Computed values

When Y2AuCu3 (No. 99) is calculated with mBEEF (remark: doubtful: it includes the strain energy of another functional's geometry), the formation energy is -0.4 eV per atom.